First-principles data

With r²SCAN, we obtain for TiBe3 in R-3m a J_s of 0.27 T and a spin polarization at the Fermi level of 19 %.